Hole transport in Ba3WO6 (space group No. 225) was studied in HSE06 with spin–orbit coupling, where its S (600 K, doping 1e+18 cm⁻³) equals 881 μV/K, its S (600 K, doping 1e+19 cm⁻³) equals 682 μV/K, its S (600 K, doping 1e+20 cm⁻³) equals 484 μV/K and its S (600 K, doping 1e+21 cm⁻³) equals 285 μV/K.
CdSb-type ZnAs was studied in r2SCAN with spin–orbit coupling (remark: The undoped crystal's own electrons and holes change the coefficient by 10 μV/K or more up to 10¹⁸ per cm³ at 600 K and up to 10¹⁹ at 900 K, and the second set's often at heavier doping and lower temperature too. Those values hang on the gap, and on giving electrons and holes the same relaxation time. r2SCAN usually makes a gap too narrow. HSE06 gives these bands a gap of 0.90 eV), where its thermoelectric power of the undoped crystal at 300 K with density-of-states scattering equals 42 μV/K, its thermoelectric power of the undoped crystal at 600 K with density-of-states scattering equals 43 μV/K and its thermoelectric power of the undoped crystal at 900 K with density-of-states scattering equals 43 μV/K.